First-principles data

ordered SiSe₁.₅S₀.₅ (space group P2₁, no. 4) by r2SCAN+D4 → energy of mixing from SiS2 and SiSe2 in the P21/c structure 3.043 meV/atom
SSeSi (space group P2₁, no. 4) by r2SCAN+D4 → energy of mixing from SiS2 and SiSe2 in the P21/c structure 4.945 meV/atom